Formula; Symmetry; Case; Theory; Remark; Result
ZnCs4As2; R-3m, #166; -; GGA-PBEsol; -; lowest optical phonon at the zone centre (negative if imaginary) 27.38 cm⁻¹
ordered InP0.875Sb0.125; R3m, #160; neutral missing indium atom (V(In)) (site 1 of 8), 48-atom cell; r²SCAN; -; "mean outward shift of the defect site's first shell of neighbours -0.086 Å; largest shift of a host atom 0.126 Å"
TcUC2; Pnma, #62; (001) surface, 5.5 Å film; r²SCAN; -; "mean distance to the nearest neighbour 2.062 Å; distance between the film's outermost nuclei 4.768 Å; shortest distance between two atoms 1.912 Å"
ordered HfS1.25Te0.75; Pm, #6; selenium incorporated on the tellurium sublattice (Se(Te)) (site 3 of 3), 1 in 6; r2SCAN+D3(BJ); doubtful: it includes the strain energy of another functional's geometry; substitution energy -0.8 eV
AlAg4Au; Cmmm, #65; neutral missing silver atom (V(Ag)) (site 1 of 2), 36-atom cell; HSE; -; density of states within about 0.4 eV of the Fermi level 0.262 states/eV per atom
MnMg3O4; Cmmm, #65; aluminum incorporated on the manganese sublattice (Al(Mn)), 1 in 8; HSE; doubtful: it includes the strain energy of another functional's geometry; substitution energy 0.9 eV
NiRh4; I4/mmm, #139; (101) surface, 7.9 Å film; GGA-PBEsol; -; density of states within about 0.2 eV of the Fermi level 1.835 states/eV per atom
Pt4Pd4Bi; I4/mmm; -; HSE; -; computed band gap 0.0 eV
La2Mg; Cmcm, #63; -; r2SCAN+SOC; -; density of states within about 0.2 eV of the Fermi level 1.158 states/eV per atom
HfZr3Pd2; P4mm; -; PET-MAD-S 1.6 (machine-learned potential); without LO-TO splitting; highest zone-center phonon 202 cm-1
AuAgTe; C2/m, #12; calcium incorporated on the silver sublattice (Ca(Ag)), 1 in 8; GGA-PBEsol; -; density of states within about 0.4 eV of the Fermi level 0.123 states/eV per atom
TaCaGe; P4/nmm, #129; (101) surface, 7.2 Å film; r2SCAN+SOC; -; density of states within about 0.2 eV of the Fermi level 0.625 states/eV per atom
tetragonal rutile tin(IV) oxide; -; molybdenum incorporated on the tin sublattice (Mo(Sn)), 1 in 8; LDA+U; doubtful: the moment doesn't fit the electron count, so bands are partly filled on this k-mesh; "net spin moment of the cell 1.43 μB; largest spin moment on one atom 1.099 μB"
Zn2Ag7Ca3; R-3m, #166; -; GGA-PBEsol; -; bulk modulus 73 GPa
Cu5Rh; Cmmm, #65; (100) surface, 3.7 Å film; r2SCAN+SOC; doubtful: it includes the strain energy of another functional's geometry; surface energy 1.9 J/m2
tetragonal yttrium dicarbide; -; bromine incorporated on the carbon sublattice (Br(C)), 1 in 16; LDA; doubtful: it includes the strain energy of another functional's geometry; substitution energy 2.3 eV